Formula	Symmetry	System	Theory	Remark	Result
HZO	Pc	titanium–carbon defect pair (Ti(Hf)–C(O)), polar orthorhombic phase, Hf and Zr in alternate (001) planes, charge +2, on the O site with 2 Hf at 2.04 to 2.13 Å and 1 Zr at 2.17 Å, atom: C with 2 O at 1.46 to 1.48 Å, 1 Ti at 1.98 Å and 1 Hf at 2.32 Å, part of the defect	r2SCAN	-	Bader charge of C (ground state) 0.15 e
the reaction MeCpH* → (MeCp)* + H* on Si-terminated HfSi(210) (axes b < c < a)	-	MeCpH: 1-methylcyclopentadiene	harmonic transition-state theory on r2SCAN+rVV10//rev-vdW-DF2	the same calculation in rev-vdW-DF2 missed its lab check on barriers; the saddle is mainly another motion than the bond's breaking	log10 of the forward rate constant in s⁻¹ (200 °C) 6.7; log10 of the forward rate constant in s⁻¹ (300 °C) 7.9; log10 of the forward rate constant in s⁻¹ (400 °C) 8.7; log10 of the backward rate constant in s⁻¹ (300 °C, per site at unit coverages) 1.6; log10 of the reaction probability per collision from the gas (300 °C) 0.0
an extra Mn atom in amorphous HfO2	-	charge +2, mean over cells	HSE06 on r2SCAN geometries	not checked against measurements; a learned potential made the glass	barrier to migrate 10 Å from its lowest site 3.11 eV
OH-terminated α-cristobalite SiO2(101) with 4.9 OH nm⁻² as single silanols	-	reaction Al-O-H* + InMe3 → Al-O-InMe2* + CH4 (next cycle's ligand exchange; following O-H* + AlMe3 → O-AlMe2* + CH4 and then O-AlMe2* + H2O → O-AlMe(OH)* + CH4 and then O-AlMe(OH)* + H2O → O-Al(OH)2* + CH4; the grafted Al is bonded to one O and one OH of the surface), 1.63 nm² cell	r2SCAN+rVV10	the reference surface relaxed to a lower form; the starting fragment isn't quite the equation's	length of the new In-O bond in the product 2.29 Å